Calculated properties

| compound | case | theory | remark | result |
|---|---|---|---|---|
| vacancy-compensated Ba-doped Hf0.5Zr0.5O2 (monoclinic, P21/c) with 3.12% Ba on cation sites and 1.56% vacancies on O sites | fully relaxed, single Zr16Hf15BaO63 SQS | DFT (LDA) | - | εr^S (static, mean) 18.8; smallest principal component of the clamped static dielectric tensor 15.4; ε2^S (static, ε1^S ≤ ε2^S ≤ ε3^S, principal values) 19.9; highest principal component of the static clamped-strain permittivity 20.9 |
| Cl substituting for Co at the coincidence interface of Si-terminated CoSi2(111) with N-terminated WC-type TaN(0001) | one impurity atom per 0.86 nm², near-coincidence match of 7:12 surface cells, in-plane rotation 10.9°, misfit accommodated by straining TaN -2.2% and -2.2% | DFT-r2SCAN | this method missed its lab check; an idealized interface, with no sites tried inside the TaN; a lower structure may exist; the clean interface may be only metastable; the conductor would break within itself first; the fracture surfaces are metastable | change in Griffith work of interfacial separation per solute atom (Rice-Wang, negative if embrittling), solute on the CoSi2 fracture surface -2.40 eV; ΔW_sep (solute on the CoSi2 fracture surface) -0.45 J/m² |
| gaseous Si(CF3)4⁺ | doublet, cation of: tetrakis(trifluoromethyl)silane | ωB97X-D3(BJ) | the ion is at best metastable | zero-point energy EZP 1.577 eV |
| SiH2Br adsorbed on Mo/Si-terminated tetragonal MoSi2(110) | - | rev-vdW-DF2 | some starts fell apart, so it may be short-lived | closest Si(ads)–Mo(surf) contact 2.52 Å; closest Br(ads)–Mo(surf) contact 2.77 Å; d(Si–H) in the adsorbate 1.50 Å; d(Si–Br) in the adsorbate 2.59 Å |